First-principles data

## In2GeSe (I-42d)
r2SCAN with spin–orbit coupling results
remark: The undoped crystal's own electrons and holes change the coefficient by 10 μV/K or more up to 10¹⁸ per cm³ at 300 K, up to 10¹⁹ at 600 K and up to 10²⁰ at 900 K, and the second set's often at heavier doping and lower temperature too. Those values, of which some even have their sign reversed, hang on the gap, and on giving electrons and holes the same relaxation time. r2SCAN usually makes a gap too narrow. HSE06 gives these bands a gap of 0.43 eV
undoped Seebeck coefficient with scattering by density of states (300 K): -174 μV/K
undoped Seebeck coefficient with scattering by density of states (600 K): -68 μV/K
undoped Seebeck coefficient with scattering by density of states (900 K): -44 μV/K

## hafnium ruthenium palladium antimonide (Hf₂RuPdSb₂) (I-42d)
r2SCAN meta-GGA results
largest shear thickness coupling k2: 0.6 %
largest clamped film e31f: 0.34 C/m²
largest harvesting figure: 0.56 GPa

## CuBSe₂ (C2/m), evaluated at temperature T = 300 K
r2SCAN meta-GGA results
median free path (heat carriers): 6.9 nm
median speed (heat carriers): 1.8 km/s
median lifetime (heat carriers): 3.9 ps

## BaMgPF (P4/nmm)
r2SCAN meta-GGA results
rms displacement along one axis at 0 K (Ba): 0.039 Å
rms displacement along one axis at 0 K (Mg): 0.056 Å
rms displacement along one axis at 0 K (P): 0.052 Å
rms displacement along one axis at 0 K (F): 0.066 Å